Calculated properties

HSE06 run on Hf2Zr2Ti3N7 (R3m, rhombohedral) finished: electronic density of states near the Fermi level (within about 0.4 eV) = 0.303 states/eV per atom
r2SCAN+D4 run on Cd6ZnS2Se5 (R3m, rhombohedral), neutral Cd vacancy (V_Cd) (site 1 of 6), cell size N_atoms = 42 (remark: doubtful: the moment doesn't fit the electron count, so bands are partly filled on this k-mesh) finished: total spin magnetic moment of the cell = 0.780 Bohr magnetons, maximum site-projected spin moment = 0.124 Bohr magnetons
PBEsol run on Ti2GaN(11-20) surface (R3m, rhombohedral), 7.4 Å thick finished: E_surf = 2.40 J/m^2
PBEsol run on Cd5ZnS4Se2 (Pmm2, orthorhombic), In substitutional on Cd (In_Cd) (next to 2 S and 2 Se), 1 in every 20 substituted finished: substitutional energy = 0.73 eV
r2SCAN run on D022 Pd3In, Pt substitutional on In (Pt_In), 1 in every 8 substituted finished: electronic density of states near the Fermi level (within about 0.4 eV) = 0.696 states/eV per atom
r2SCAN+rVV10 run on SrNi2Ge (P63/mmc, hexagonal), Cu substitutional on Ni (Cu_Ni), 1 in every 16 substituted finished: electronic density of states near the Fermi level (within about 0.4 eV) = 0.555 states/eV per atom
HSE06 run on ordered RbInSe0.5S1.5 (Pm, monoclinic) finished: average distance d_avg from S to the 3 nearest atoms = 2.680 Å, average distance d_avg from Se to the 3 nearest atoms = 2.752 Å
r2SCAN run on Co2AuTe4 (I41/amd, tetragonal), neutral O interstitial (O_i), cell size N_atoms = 28 finished: displacement d_max of the most displaced host atom = 0.610 Å
r2SCAN run on Hf6ZrN7 (C2/m), S substituting for N (site 3 of 4), 1 in 21 finished: electronic density of states near the Fermi level (within about 0.4 eV) = 0.306 states/eV per atom
r2SCAN+rVV10 run on LaZrPd2(110) surface (P4/mmm, tetragonal), 9.5 Å thick finished: electron work function = 3.15 eV
BEEF-vdW run on monoclinic Ba2BiTaO6, As substitutional on Bi (As_Bi), 1 in every 4 substituted (remark: doubtful: it includes the strain energy of another functional's geometry) finished: substitutional energy = 0.01 eV
HSE06 run on BeH2 (I-42d), neutral F interstitial, 48-atom cell, from the pure elements (remark: doubtful: it includes the strain energy of another functional's geometry) finished: defect formation enthalpy ΔH_f = -1.80 eV
r2SCAN+D3(BJ) run on VB2F8 (C2/m), neutral B interstitial, 33-atom cell, from the pure elements finished: defect formation enthalpy ΔH_f = 3.37 eV
HSE06 run on Ti4C2SbP(11-20) surface (P-6m2, hexagonal), 6.3 Å thick finished: electron work function = 4.04 eV
mBEEF run on Mg3Pd12Al (P4/mmm, tetragonal), neutral Mg vacancy (V_Mg) (site 1 of 2), cell size N_atoms = 32 finished: electronic density of states near the Fermi level (within about 0.4 eV) = 0.821 states/eV per atom
HSE06 run on NiAgCu5 (I4mm), (100) surface, 6.6 Å film (remark: doubtful: it includes the strain energy of another functional's geometry) finished: E_surf = 1.38 J/m^2
HSE12s run on NbFePd14 (P4/mmm, tetragonal), Au substitutional on Pd (Au_Pd) (site 4 of 5), 1 in every 28 substituted finished: electronic density of states near the Fermi level (within about 0.4 eV) = 0.487 states/eV per atom, DOS spin polarization near E_F = -25.03 %, total spin magnetic moment of the cell = 10.29 Bohr magnetons, maximum site-projected spin moment = 4.032 Bohr magnetons
HSE06 run on lithium sodium carbonate (P-62m, hexagonal) finished: unit cell dimension a = 8.297 Å, c = 3.373 Å
HSE12s run on SrPdIn4 (Cmcm, orthorhombic) finished: calculated band-gap energy = 0.00 eV
HSE06 run on Cu2BiSbS2F4 (Amm2, orthorhombic) finished: calculated band-gap energy = 3.16 eV
N12-SX run on Ag2Zn2TeO6(010) surface (C2/m, monoclinic), 9.2 Å thick finished: calculated band-gap energy = 2.31 eV
LDA run on La3GaO(110) surface (C2/m, monoclinic), 12.4 Å thick finished: electron work function = 2.65 eV
PBEsol run on MgNbOsGa (F-43m, cubic) finished: bulk modulus B = 182 GPa
HSE06 run on ZrAg2In (P4mm, tetragonal) (remark: doubtful: it includes the strain energy of another functional's geometry) finished: E_f = -0.11 eV per atom
PET-OMat-S (machine-learned potential) run on PtSnTa2Se8 (P3m1, trigonal), neutral Ta vacancy (V_Ta) (site 2 of 2), 36-site supercell, all Δμ = 0 relative to the elemental phases (remark: doubtful: it includes the strain energy of another functional's geometry) finished: defect formation enthalpy ΔH_f = 2.71 eV
CAM-B3LYP run on chalcopyrite zinc silicon arsenide finished: calculated largest eigenvalue gap in the neighborhood of the Fermi level = 4.400 eV, calculated electronic gap between occupied and empty levels = 4.400 eV [experiment: band gap 1.7 eV (chalcopyrite, 300 K, direct)]
r2SCAN run on TiV4Mo (Cmmm, orthorhombic) finished: average distance d_avg from Ti to the 8 nearest atoms = 2.715 Å
PET-MAD-S 1.6 (machine-learned potential) run on SrY3Pd4 (Cm) finished: Hill shear modulus = 24.20 GPa, Young's modulus (Voigt–Reuss–Hill average) = 64.76 GPa, highest Γ-point phonon frequency of the simulation cell = 170.5 cm-1, mixing energy relative to YPd and SrPd in the Cmcm structure = 36.68 meV/atom, Poisson's ratio ν_H in the Hill approximation = 0.338, longitudinal sound speed in the polycrystalline material = 3.776 km s⁻¹
HSE06 run on Ag2ZnSiO4 (Pc, monoclinic), As substitutional on Zn (As_Zn), 1 in every 4 substituted finished: calculated largest eigenvalue gap in the neighborhood of the Fermi level = 2.038 eV, calculated electronic gap between occupied and empty levels = 0.000 eV
HSE06 run on V2MoO6(101) surface (P42/mnm, tetragonal), 8.1 Å thick finished: CBM depth below vacuum = 5.19 eV
r2SCAN run on Pd6Au5Ag (P2/m), (001) surface, 13.7 Å film finished: electron work function = 5.30 eV
r2SCAN run on Zn7S4Se3 (R3m, rhombohedral), P substitutional on Se (P_Se) (site 1 of 3), 1 in every 9 substituted finished: unit cell dimension a = 3.873 Å, c = 67.12 Å, average distance from the dopant site to its 4 nearest neighbors = 2.304 Å, ΔV/V (per-atom volumes) = -0.690 %